A neutral Pb vacancy (site 6 of 6) in Pb3SnS3Se (Cm) (48-atom cell, from the pure elements) was studied in optB86b-vdW (remark: doubtful: it includes the strain energy of another functional's geometry), where its energy of formation equals 1.79 eV. Within vdW-DF2, a neutral W-on-vanadium antisite defect in V2WSi6 (C222, No. 21) (supercell size: 36 atoms, reference: pure elements) (remark: doubtful: it includes the strain energy of another functional's geometry) is found to have an energy of formation of 0.82 eV. Within rev-vdW-DF2, a neutral vacant Pt site in La3Pt2NiIn3 (P31m, No. 157) (supercell size: 27 atoms, reference: pure elements) (remark: doubtful: it includes the strain energy of another functional's geometry) is found to have an energy of formation of 2.42 eV. A neutral vacant In site (next to 1 Ga, 1 S and 2 Se) in ordered In0.75Ga0.25Se0.5S0.5 (Cm, No. 8) (supercell size: 24 atoms, reference: pure elements) was studied in r²SCAN+D3(BJ), where its energy of formation equals 3.29 eV. A neutral vacant Pd site (next to 2 Ge and 10 Pd) in Pd8Ge (I4/mmm, No. 139) (supercell of 27 atoms, under palladium-rich conditions) was studied in PBEsol, where its energy of formation equals 1.01 eV. A neutral vacant O site (next to 1 As and 1 Mn) in H2MnAsO5 (C2/c, No. 15) (supercell size: 36 atoms, reference: pure elements) was studied in HSE06 (remark: not the ground state), where its energy of formation equals 2.68 eV. A neutral vacant Rb site in RbHS (Cmcm, No. 63) (supercell size: 24 atoms, reference: pure elements) was studied in MS0 (remark: doubtful: it includes the strain energy of another functional's geometry), where its energy of formation equals 3.96 eV. Within PET-OMat-S (machine-learned potential), a neutral Ga-on-As antisite defect (site 3 of 4) in Ga6AlAs4Sb3 (P1, No. 1) (supercell size: 28 atoms, reference: pure elements) is found to have an energy of formation of 1.51 eV. A neutral O vacancy in K2ScRuO6 (Fm-3m) (40-atom cell, from the pure elements) was studied in SevenNet-l3i5 (machine-learned potential), where its energy of formation equals 0.00 eV. A neutral Li self-interstitial in Li2MnF5 (C2/c, No. 15) (supercell size: 32 atoms, reference: pure elements) was studied in r²SCAN+rVV10, where its energy of formation equals -2.77 eV. Within PBEsol, a neutral vacant K site (6-fold site) in K4CdBr6 (R-3c, No. 167) (supercell size: 44 atoms, reference: pure elements) is found to have an energy of formation of 4.47 eV. Within PBEsol, a neutral B-on-Pt antisite (6-fold site) in BaLaPt8B2 (P6/mmm) (36-atom cell, from the pure elements) is found to have an energy of formation of 1.75 eV. Within r²SCAN+SOC, a neutral vacant Al site (next to 7 Al, 3 Rh and 1 Ti) in TiRh2Al8 (Immm, No. 71) (supercell size: 33 atoms, reference: pure elements) (remark: doubtful: it includes the strain energy of another functional's geometry) is found to have an energy of formation of 2.27 eV. Within PBEsol, a neutral vacant Nb site (15-fold site) in Nb5GaSn2 (C2/c, No. 15) (supercell size: 32 atoms, reference: pure elements) is found to have an energy of formation of 2.27 eV. Within r²SCAN+rVV10, a neutral Se-on-Sb antisite defect (site 2 of 2) in Ge3Sb2Se2Te4 (Cm, No. 8) (supercell size: 33 atoms, reference: pure elements) is found to have an energy of formation of 0.86 eV. A neutral vacant Au site (next to 2 Ag, 8 Au and 2 Zr) in ZrAu6Ag (C2/m, No. 12) (supercell size: 32 atoms, reference: pure elements) was studied in r2SCAN, where its energy of formation equals 1.02 eV. Within PBEsol, a neutral Co-on-Pt antisite defect in Nb2CoPt (P4/mmm, No. 123) (supercell size: 32 atoms, reference: pure elements) is found to have an energy of formation of 1.33 eV. Within PBEsol, a neutral vacant Au site (site 3 of 3) in PtAu3 (Pmm2, No. 25) (supercell of 32 atoms, under platinum-rich conditions) is found to have an energy of formation of 0.94 eV. A neutral vacant S site (site 6 of 6) in ordered Mg0.375Cd0.625S0.75Se0.25 (Cm, No. 8) (supercell size: 32 atoms, reference: pure elements) was studied in PBEsol, where its energy of formation equals 3.33 eV. Within optB88-vdW, a neutral Ru-on-Ir antisite defect (14-fold site) in RuIr2NiAl4 (P4mm, No. 99) (supercell size: 32 atoms, reference: pure elements) (remark: doubtful: it includes the strain energy of another functional's geometry) is found to have an energy of formation of 0.19 eV. A neutral vacant Rb site in FrRb2TaTe4 (I-42m, No. 121) (supercell size: 32 atoms, reference: pure elements) was studied in r2SCAN, where its energy of formation equals 3.11 eV. A neutral vacant Fe site in TiVFeCo (F-43m, No. 216) (supercell size: 32 atoms, reference: pure elements) was studied in r2SCAN (remark: doubtful), where its energy of formation equals 1.41 eV. A neutral vacant Te site in Zr2N2Te (P-3m1, No. 164) (supercell size: 30 atoms, reference: pure elements) was studied in LDA (remark: doubtful: it includes the strain energy of another functional's geometry), where its energy of formation equals 2.30 eV. Within rVV10, a neutral vacant K site in K2BaTa3O9 (P-3m1, No. 164) (supercell size: 30 atoms, reference: pure elements) (remark: doubtful: it includes the strain energy of another functional's geometry) is found to have an energy of formation of 1.78 eV.